First-principles data

According to AM05, Y<sub>3</sub>LuC<sub>3</sub> (Cc) has a hole mass (harmonic mean over directions) of 0.167 m_e.

At the optB88-vdW level, CsRb<sub>3</sub>P<sub>2</sub>Br<sub>10</sub> (Pmm2) shows a hole mass (harmonic mean over directions) of 1.994 m_e.

At the HSE06+D3(BJ) level, C14H9I (Pnma) (at 1.5 GPa) (remark: doubtful) shows a hole mass (harmonic mean over directions) of 2.360 m_e.

At the TASK level, Rb<sub>3</sub>K<sub>2</sub>LiAs<sub>2</sub> (R-3m) (constrained to the Rb<sub>3</sub>K<sub>2</sub>LiSb<sub>2</sub> lattice) (remark: doubtful) shows a hole mass (harmonic mean over directions) of 4.491 m_e.

At the r2SCAN+D3(BJ)-ATM level, Ba<sub>2</sub>GaNbO<sub>6</sub> (P4/mmm) (-1.6% strain applied along the [100] axis) (remark: doubtful) shows a hole mass (harmonic mean over directions) of 1.447 m_e.

According to MN15-L, SrPbHf<sub>2</sub>O<sub>6</sub> (Imm2) has a hole mass (harmonic mean over directions) of 1.609 m_e.

At the PBEsol level, Ac<sub>2</sub>O<sub>3</sub> (P-3m1) (remark: doubtful) shows a hole mass (harmonic mean over directions) of 1.328 m_e.

According to TASK, Cd<sub>3</sub>Ga<sub>3</sub>Si<sub>2</sub>SbO<sub>14</sub> (P321) (remark: doubtful) has a hole mass (harmonic mean over directions) of 3.558 m_e.

According to MS1, tetragonal SiS2 (I-42d) (at 1.5 GPa) has a hole mass (harmonic mean over directions) of 1.173 m_e.

According to LDA, NaAlSiS<sub>4</sub> (I-4) (remark: doubtful) has a hole mass (harmonic mean over directions) of 1.673 m_e.

At the r2SCAN+D3(BJ) level, CClN (I4mm) (under 1.5 GPa) shows a hole mass (harmonic mean over directions) of 1.335 m_e.

According to N12, TiW<sub>2</sub>O<sub>8</sub> (P-3m1) (constrained to the ZrW<sub>2</sub>O<sub>8</sub> lattice) has a hole mass (harmonic mean over directions) of 4.439 m_e.

At the TM level, CdHfN<sub>2</sub> (I4<sub>1</sub>/amd) (constrained to the ZnHfN<sub>2</sub> lattice) shows a hole mass (harmonic mean over directions) of 0.557 m_e.

According to v2-sregTM, BaCaSn<sub>2</sub>O<sub>6</sub> (P4/mmm) (remark: doubtful) has a hole mass (harmonic mean over directions) of 1.030 m_e.

According to r2SCAN+rVV10, Mn<sub>2</sub>GeI<sub>6</sub> (C2/m) has a hole mass (harmonic mean over directions) of 0.777 m_e and a largest spin moment on one atom of 4.634 μB.

According to PBEsol, La<sub>2</sub>NiZnO<sub>6</sub> (C2/m) (remark: doubtful) has a hole mass (harmonic mean over directions) of 3.195 m_e.

According to TASK, Rb<sub>2</sub>I<sub>3</sub>Br (C2/m) (remark: doubtful) has a hole mass (harmonic mean over directions) of 1.591 m_e.

At the PBEsol level, CsYCl2Br2 (R3m) shows a hole mass (harmonic mean over directions) of 1.434 m_e.

At the r2SCAN level, RbHg<sub>2</sub>GaTe<sub>4</sub> (I222) (constrained to the RbHg<sub>2</sub>InTe<sub>4</sub> lattice) (remark: doubtful) shows a hole mass (harmonic mean over directions) of 1.213 m_e.

According to r2SCAN+rVV10, C10H2F2O2S2 (C2/c) has a hole mass (harmonic mean over directions) of 4.556 m_e.

At the optB88-vdW level, C<sub>30</sub>H<sub>36</sub>Br<sub>2</sub>N<sub>2</sub>O<sub>4</sub> (P-1) (remark: doubtful) shows a hole mass (harmonic mean over directions) of 3.755 m_e.

At the r2SCAN+D3(BJ) level, Kr (Fm-3m) (under 8 GPa) (remark: doubtful) shows a hole mass (harmonic mean over directions) of 0.960 m_e.

At the rVV10 level, C<sub>7</sub>H<sub>4</sub>Cl<sub>2</sub>O (P2<sub>1</sub>) (+3% (001) biaxial strain, out-of-plane dimension fixed) (remark: doubtful) shows a hole mass (harmonic mean over directions) of 2.954 m_e.

At the MS2 level, YScInN<sub>3</sub> (Imm2) (-1.5% strain applied along the [001] axis) (remark: doubtful) shows a hole mass (harmonic mean over directions) of 0.586 m_e.